First-principles data

EtSH adsorbed on Si(100)-(2×1), with one Cl on each dimer atom, adsorbed as the whole molecule, 0.85 per square nanometre
functional: r2SCAN+rVV10
slab deformation energy: 0.00 eV
adsorbate distortion energy: 0.00 eV
interaction energy between the deformed adsorbate and the deformed surface: -0.27 eV
nonlocal dispersion contribution to the adsorption energy: -0.17 eV

BH3 adsorbate on a hydroxylated TiO2(001) anatase surface with a terminal OH coverage of 4.7 per nm², adsorbed as the whole molecule, 0.78 per square nanometre
functional: r2SCAN+rVV10
remark: the real surface's reconstruction is left out; at best metastable, as a reacted form is lower in r2SCAN+rVV10
slab deformation energy: 0.38 eV
adsorbate distortion energy: 0.92 eV
interaction energy between the deformed adsorbate and the deformed surface: -2.56 eV
nonlocal dispersion contribution to the adsorption energy: -0.15 eV
zero-point energy change upon adsorption (ΔZPE): 0.15 eV
highest-frequency harmonic mode of the adsorbate: 2560 1/cm

AlCl3 on α-cristobalite SiO2(101) with 4.9 single silanols per nm², adsorbed as the whole molecule, 0.61 per square nanometre
functional: r2SCAN+rVV10
slab deformation energy: 0.46 eV
adsorbate distortion energy: 0.42 eV
interaction energy between the deformed adsorbate and the deformed surface: -2.60 eV
nonlocal dispersion contribution to the adsorption energy: -0.24 eV
zero-point energy change upon adsorption (ΔZPE): 0.03 eV
highest-frequency harmonic mode of the adsorbate: 574 1/cm

Me2NNH2 adsorbed on bare Cu(111), adsorbed as the whole molecule, 1.14 per square nanometre
functional: r2SCAN+rVV10
slab deformation energy: 0.12 eV
adsorbate distortion energy: 0.21 eV
interaction energy between the deformed adsorbate and the deformed surface: -1.49 eV
nonlocal dispersion contribution to the adsorption energy: -0.43 eV

HNEtMe adsorbed on bare W(110), coverage 0.88 per nm², intact
functional: r2SCAN+rVV10
slab deformation energy: 0.14 eV
adsorbate distortion energy: 0.11 eV
interaction energy between the deformed adsorbate and the deformed surface: -1.82 eV
nonlocal dispersion contribution to the adsorption energy: -0.45 eV

CH4 adsorbed on bare NiAl(110), coverage 1.08 per nm², intact
functional: r2SCAN+rVV10
slab deformation energy: 0.00 eV
adsorbate distortion energy: 0.00 eV
interaction energy between the deformed adsorbate and the deformed surface: -0.12 eV
nonlocal dispersion contribution to the adsorption energy: -0.09 eV
zero-point energy change upon adsorption (ΔZPE): 0.01 eV
highest-frequency harmonic mode of the adsorbate: 3141 1/cm

N2 adsorption complex on OH-covered amorphous HfO2, with 6.7 OH groups/nm², adsorbed as the whole molecule, 0.84 per square nanometre
functional: r2SCAN+rVV10
remark: one small patch, and a learned potential made the glass
slab deformation energy: 0.02 eV
adsorbate distortion energy: 0.00 eV
interaction energy between the deformed adsorbate and the deformed surface: -0.33 eV
nonlocal dispersion contribution to the adsorption energy: -0.16 eV
zero-point energy change upon adsorption (ΔZPE): 0.03 eV
highest-frequency harmonic mode of the adsorbate: 2422 1/cm

octafluorocyclobutane adsorbed on a free monolayer of MoS2, with one top S in 16 missing, adsorbed as the whole molecule, 0.72 per square nanometre
functional: r2SCAN+rVV10
slab deformation energy: 0.00 eV
adsorbate distortion energy: 0.00 eV
interaction energy between the deformed adsorbate and the deformed surface: -0.39 eV
nonlocal dispersion contribution to the adsorption energy: -0.31 eV

NH2 adsorbed on β-Si3N4(0001) with 6.0 OH and 6.0 NH per nm², coverage 0.67 per nm², intact
functional: r2SCAN+rVV10
remark: the surface is metastable, as it has a lower form
slab deformation energy: 0.16 eV
adsorbate distortion energy: 0.00 eV
interaction energy between the deformed adsorbate and the deformed surface: -0.71 eV
nonlocal dispersion contribution to the adsorption energy: -0.09 eV
zero-point energy change upon adsorption (ΔZPE): 0.10 eV
highest-frequency harmonic mode of the adsorbate: 3488 1/cm

NF3 on mono-H-terminated Ge(100)-(2×1), both dimer atoms carrying one H each, adsorbed as the whole molecule, 0.78 per square nanometre
functional: r2SCAN+rVV10
remark: at best metastable, as a reacted form is lower in r2SCAN+rVV10
slab deformation energy: 0.00 eV
adsorbate distortion energy: 0.00 eV
interaction energy between the deformed adsorbate and the deformed surface: -0.19 eV
nonlocal dispersion contribution to the adsorption energy: -0.14 eV
zero-point energy change upon adsorption (ΔZPE): 0.01 eV
highest-frequency harmonic mode of the adsorbate: 1036 1/cm

SF6 adsorbed on amorphous Al2O3 with 7.2 F per nm², coverage 0.90 per nm², intact
functional: r2SCAN+rVV10
remark: one small patch, and a learned potential made the glass; the surface is metastable, as it has a lower form
slab deformation energy: 0.07 eV
adsorbate distortion energy: 0.10 eV
interaction energy between the deformed adsorbate and the deformed surface: -0.63 eV
nonlocal dispersion contribution to the adsorption energy: -0.23 eV

(CH3)2AlCl adsorbed on unterminated RuO2(110), adsorbed as the whole molecule, 0.85 per square nanometre
functional: r2SCAN+rVV10
remark: partly dissociated, with a bond stretched by over 18%; the slab's magnetism is unchecked; the slab's magnetism is probably much exaggerated; at best metastable, as a reacted form is lower in r2SCAN+rVV10
slab deformation energy: 0.89 eV
adsorbate distortion energy: 2.96 eV
interaction energy between the deformed adsorbate and the deformed surface: -6.86 eV
nonlocal dispersion contribution to the adsorption energy: -0.56 eV

dicobalt hexacarbonyl tert-butylacetylene adsorbed on AlN(0001), with NH2 on three in four of the top Al atoms and NH3 on the rest, adsorbed as the whole molecule, 1.00 per square nanometre
functional: r2SCAN+rVV10
remark: the slab has an unscreened polarization field
slab deformation energy: 0.03 eV
adsorbate distortion energy: 0.02 eV
interaction energy between the deformed adsorbate and the deformed surface: -0.92 eV
nonlocal dispersion contribution to the adsorption energy: -0.66 eV

HexSH adsorbed on bare TiN(100), adsorbed as the whole molecule, 0.86 per square nanometre
functional: r2SCAN+rVV10
slab deformation energy: 0.05 eV
adsorbate distortion energy: 0.04 eV
interaction energy between the deformed adsorbate and the deformed surface: -1.35 eV
nonlocal dispersion contribution to the adsorption energy: -0.63 eV

SiMe2Cl2 adsorbed on bare Rh(111), adsorbed as the whole molecule, 1.01 per square nanometre
functional: r2SCAN+rVV10
remark: at best metastable, as a reacted form is lower in r2SCAN+rVV10
slab deformation energy: 0.05 eV
adsorbate distortion energy: 0.02 eV
interaction energy between the deformed adsorbate and the deformed surface: -0.95 eV
nonlocal dispersion contribution to the adsorption energy: -0.54 eV

HfCp2Cl2 adsorbed on Co(0001), with a full layer of H in fcc hollows, adsorbed as the whole molecule, 1.19 per square nanometre
functional: r2SCAN+rVV10
slab deformation energy: 0.00 eV
adsorbate distortion energy: 0.02 eV
interaction energy between the deformed adsorbate and the deformed surface: -0.69 eV
nonlocal dispersion contribution to the adsorption energy: -0.60 eV